Calculated properties

thermally driven ALD of CoSi by successive exposure of the mixed cobalt/silicon-terminated CoSi(100) surface to Co(tmeda)Cl$_2$, SiCl$_4$ and H$_2$, doses: 10 Pa for 2 s then 100 Pa for 10 s then 100 Pa for 10 s, with 5 s purges, tmeda: tetramethylethylenediamine; a mean-field microkinetic model on rev-vdW-DF2 (worse than guessing on published processes) (remark: this model missed its lab check; growth from the precursor alone may be false; the precursor already loosens a ligand as it lands; the model has no sink for the precursor's carbon, so any that stays limits growth; self-limited growth, off the film's composition, with solid C favoured); net Co growth per cycle (200 °C) 2.3 atoms/nm²; net Si growth per cycle (200 °C) 1.1 atoms/nm²
three-step Co(Me-AMD)2/SiCl$_4$/H$_2$ thermal ALD process for CoSi$_2$ on Si-terminated CoSi$_2$(111), doses: 10 Pa for 2 s then 100 Pa for 10 s then 100 Pa for 10 s, with 5 s purges, Me-amd: N,N'-dimethylacetamidinate; a mean-field microkinetic model on r2SCAN+rVV10//rev-vdW-DF2 (worse than guessing on published processes) (remark: this model missed its lab check; growth from the precursor alone may be false; the precursor already loosens a ligand as it lands; the model has no sink for the precursor's carbon, so any that stays limits growth; the precursor may be bound too weakly, as this method favours another spin; no growth of CoSi2, with solid C favoured; that may be false, as this functional puts deposition too far uphill); net Co growth per cycle (100 °C) 0.00 atoms/nm²; net Si growth per cycle (100 °C) 0.00 atoms/nm²